Calculated properties

KEuPd5Ag5 (Cmm2); PBEsol; density: 9.105 g/cm³; mean distance to the nearest neighbour: 2.790 Å; lattice constant a: 5.426 Å; lattice constant b: 9.492 Å; lattice constant c: 8.941 Å; mean distance from the Ag site to its first shell of neighbours: 2.737 Å
In4Al2P3As3 (No. 25); PBEsol; lattice constant a: 4.123 Å; lattice constant b: 4.141 Å; lattice constant c: 17.50 Å; density: 4.617 g/cm³; mean distance to the nearest neighbour: 2.497 Å
PdNiSi (P-62m); r2SCAN; density of states within about 0.2 eV of the Fermi level: 0.233 states/eV per atom
AuFeV2O7 (No. 5); PET-OMat-S (machine-learned potential) (remark: without LO-TO splitting); highest zone-center phonon frequency: 860 cm⁻¹
PbGeO2 (No. 129); rev-vdW-DF2; volume: 17.6 Å³ per atom
TiSi2O6 (C2); PBE; shortest distance from O to its first shell of neighbours: 1.630 Å; longest distance from O to its first shell of neighbours: 1.814 Å
CoPd (No. 187), uniaxial strain ε = +0.75% along [0001]; EAM (force field); volume: 13.2 Å³ per atom
GaAl3P2As2 (No. 6), uniaxial strain ε = +2.4% along [001]; PBEsol; volume: 21.8 Å³ per atom
PtNi2Fe3 (No. 156), lattice fixed to that of CoNi2Fe3; PBEsol (remark: doubtful: the cells may differ in a second way, such as a distortion that only some of them made, so their differences needn't come from the stated change); mean distance to the nearest neighbour: 2.344 Å; mean distance from the Pt site to its 14 nearest neighbours: 2.580 Å
HfMo3N4 (No. 164); r2SCAN; density of states within about 0.2 eV of the Fermi level: 0.355 states/eV per atom
SnGeS2 (No. 31); rev-vdW-DF2; hole mass (harmonic mean over directions): 0.317 m_e
MgAg2In (No. 225), -4.5% strain along the [111] axis, no transverse cell relaxation; PET-MAD-S 1.6 (machine-learned potential); energy relative to the unstrained cell: 19.05 meV/atom; uniaxial stress, positive in tension: -7.901 GPa
ZnSnP2 (Fdd2), I-4 order; PBEsol; energy relative to the I-42d order: 0.000 meV/atom
Ba2HfTiO6 (No. 225); PBE0; computed smallest direct gap: 4.560 eV
Ti3TaSi2Ge2 (Pmmm); PBEsol; formation energy: -0.47 eV per atom
HfNiSi (No. 216), +2.25% strain along the [001] axis, no transverse cell relaxation; PET-OMat-S (machine-learned potential) (remark: without LO-TO splitting); highest zone-center phonon frequency: 303 cm⁻¹
PbSi11 (No. 156); GFN1-xTB (tight binding); volume: 23.4 Å³ per atom
Y4AsO4Cl (No. 10), +1% strain along the [010] axis, no transverse cell relaxation; RPBE; computed smallest direct gap: 1.461 eV
Ag5CuSn2 (Pmm2), -3% biaxial strain in the (010) plane; PBE; computed band gap: 0.00 eV
WMo3S8 (No. 25); HSE06@PBE; computed smallest direct gap: 1.930 eV
FeB-type TiSi, shear strain of +3.6% between the [010] and [100] directions; PBE; density of states within about 0.2 eV of the Fermi level: 0.318 states/eV per atom; energy relative to the unstrained cell: 8.856 meV/atom; shear stress: 5.265 GPa
BaSrMgReO6 (No. 216); PBE; lattice constant a: 8.080 Å; density: 6.692 g/cm³; mean distance to the nearest neighbour: 2.143 Å; shortest distance from Mg to its first shell of neighbours: 2.095 Å; longest distance from Mg to its first shell of neighbours: 2.095 Å
VNCl (Cmmm), at 4 GPa; HSE06; largest spin moment on one atom: 1.156 μB
Pb2SeTe (No. 166), +1% (0001) biaxial strain; LDA; lowest optical phonon at the zone centre (negative if imaginary): 12.34 cm⁻¹